First-principles data

Task: estimate the HSE06 hybrid DFT result for As2GaIn in Cm (+1.5% biaxial strain in the (001) plane).
Answer: calculated band gap 0.58 eV
As measured, Ga0.5In0.5As (alloy) has a band gap of 0.8 eV (polycrystal, 100 K, direct, n = 5e16 to 2.5e18 cm-3, photoconductivity).

Task: estimate the r2SCAN meta-GGA result for Ga2MgSe4 in I-42m.
Answer: volume 25.3 Å³/atom

Q: What does DFT-LDA give for HfIrMgTl in F-43m?
A: The volume is 17.3 Å³/atom.

Task: estimate the r²SCAN+SOC result for Ga3ZnZr2 in R-3m.
Answer: volume 16.8 Å³/atom

Task: estimate the MACE-MPA-0 (machine-learned potential) result for Al2CaO6Ti in R3.
Answer: lowest optical-branch frequency at the BZ center (negative for an imaginary mode) 151.0 cm-1

Task: estimate the PET-OMAD-S (machine-learned potential) result for In2LuN4Sc in P2/m.
Answer: bulk modulus K 192 GPa

Q: What does GAM give for P3PbSbSn2Zn in P1?
A: The volume is 29.2 Å³/atom.

Task: estimate the SevenNet-0 (machine-learned potential) result for Ba3Hf2O9Zr in P-3m1.
Answer: bulk modulus K 159 GPa

Task: estimate the MACE-MPA-0 (machine-learned potential) result for Al2BaNi2 in C2/m.
Answer: volume 21.4 Å³/atom

Task: estimate the DFT (PBEsol) result for RhAl7 in P4/mmm.
Answer: bulk resistivity at room temperature 7.8 μΩ cm

Q: What does HSE06 hybrid DFT give for Mg4SnSe2Te3 in R3m?
A: The calculated band gap is 0.37 eV.

Task: estimate the DFT-LDA result for ZnMg3SeTeS2 in Pmm2 (remark: doubtful: it includes the strain energy of another functional's geometry).
Answer: excess enthalpy over a mechanical mixture of Pmm2 ZnMg3SeTe3 and Pmm2 ZnMg3SeS3 35.61 meV/atom

Q: What does DFT-LDA give for Cu2InRh in P4/mmm (-1.2% uniaxial strain along [001])?
A: The D(E) averaged from about 0.2 eV below to about 0.2 eV above EF is 0.254 states/eV per atom, the mean carrier speed at the Fermi energy is 6.493 10⁵ m/s, the strain energy Es is 0.865 meV/atom and the tension-positive uniaxial stress is -1.600 GPa.

Task: estimate the DFT (PBEsol) result for N2OTi2 in Fmmm (remark: doubtful: it relaxed to a cell whose proportions differ from the given one's by over 8%).
Answer: mean electronic dielectric constant ε∞ 9.426 and mean long-wavelength refractive index 3.070

Task: estimate the HSE06 hybrid DFT result for LiNbO3 in P-1.
Answer: calculated lowest direct bandgap 5.239 eV
Experiment gives LiNbO3 (R3c) a smallest direct gap of 4.0 eV (single crystal, 298 K, direct transition).

Task: estimate the r²SCAN+D3(BJ) result for AcHgIO6 in P312 (remark: without LO-TO splitting).
Answer: maximum zone-center phonon frequency (no LO-TO splitting) 714 cm-1

Q: What does r²SCAN+rVV10 give for Pb5S2SnTe4 in Pm (-3.6% biaxial strain in the (100) plane, other dimensions held)?
A: The strain energy Es is 28.10 meV/atom and the average of the two in-plane principal stresses (tension taken as positive) is -4.580 GPa.

Task: estimate the BEEF-vdW result for Al3Ga3Ni4Ta2 in I4/mmm.
Answer: E_form -0.40 eV atom⁻¹

Q: What does BLYP give for LiHfCu4 in F-43m (remark: without LO-TO splitting)?
A: The maximum zone-center phonon frequency (no LO-TO splitting) is 382 cm-1.

Q: What does r2SCAN meta-GGA give for Co2Mo in Immm (+3% biaxial strain in the (001) plane, other dimensions held)?
A: The D(E) averaged from about 0.2 eV below to about 0.2 eV above EF is 0.741 states/eV per atom, the mean carrier speed at the Fermi energy is 3.624 10⁵ m/s, the spin polarisation in the vicinity of the Fermi level is -29.74 %, the largest single-site spin moment (m_max) is 1.539 μ_B, the strain energy Es is 31.38 meV/atom and the average of the two in-plane principal stresses (tension taken as positive) is 12.88 GPa.

Task: estimate the WC result for AgAuSc in I4mm (+1% uniaxial strain along [110]).
Answer: D(E) averaged from about 0.2 eV below to about 0.2 eV above EF 0.383 states/eV per atom and mean carrier speed at the Fermi energy 5.369 10⁵ m/s

Task: estimate the r2SCAN meta-GGA result for Al2Ga2N3P in P3m1 (+1.6% biaxial strain in the (0001) plane).
Answer: lattice strain perpendicular to the (0001) planes -0.857 %

Task: estimate the DFT (PBEsol) result for HgMg2S4Zn in P3m1.
Answer: E_form -0.95 eV atom⁻¹

Task: estimate the rev-vdW-DF2 result for GeS in P3m1.
Answer: lowest optical-branch frequency at the BZ center (negative for an imaginary mode) 228.0 cm-1

Task: estimate the TM result for Fe2Si in P-3m1 (+1% biaxial strain in the (0001) plane).
Answer: D(E) averaged from about 0.2 eV below to about 0.2 eV above EF 0.446 states/eV per atom, spin polarisation in the vicinity of the Fermi level 82.44 %, largest single-site spin moment (m_max) 2.588 μ_B, strain energy Es 3.614 meV/atom and average of the two in-plane principal stresses (tension taken as positive) 5.622 GPa

Task: estimate the r2SCAN meta-GGA result for TiPdPtGa in F-43m.
Answer: D(E) averaged from about 0.2 eV below to about 0.2 eV above EF 0.728 states/eV per atom and mean carrier speed at the Fermi energy 3.386 10⁵ m/s

Q: What does r2SCAN meta-GGA give for F6LiRbZn in P312 (+0.75% uniaxial strain along [0001])?
A: The unit cell dimension a is 5.116 Å, the cell length c is 6.139 Å, the D_calc is 3.243 g/cc, the average nearest-neighbor distance ⟨dNN⟩ is 1.996 Å, the minimum distance from Zn to its nearest neighbors is 1.885 Å and the d_max from Zn to its first coordination shell is 1.885 Å.

Task: estimate the r2SCAN meta-GGA result for Li3AgCl4 in R3m (+1% biaxial strain in the (0001) plane) (remark: without LO-TO splitting).
Answer: maximum zone-center phonon frequency (no LO-TO splitting) 412 cm-1

Task: estimate the PET-OMat-S (machine-learned potential) result for In2Li2S3Se in C2.
Answer: volume 24.2 Å³/atom

Task: estimate the HSE03 result for Au2BaMg in R-3m.
Answer: elastic stiffness constant C13 25.01 GPa, elastic stiffness constant C33 58.49 GPa, elastic stiffness constant C44 16.38 GPa, Poisson's ratio (Voigt–Reuss–Hill average) 0.302, polycrystalline P-wave velocity 2.873 km/s and vt (polycrystal) 1.529 km/s

Task: estimate the MACE-MPA-0 (machine-learned potential) result for CaN3Ti2 in Immm (remark: without LO-TO splitting).
Answer: maximum zone-center phonon frequency (no LO-TO splitting) 621 cm-1

Task: estimate the DFT (PBEsol) result for Au2HgSiSe2Te2 in Fmm2.
Answer: volume 27.6 Å³/atom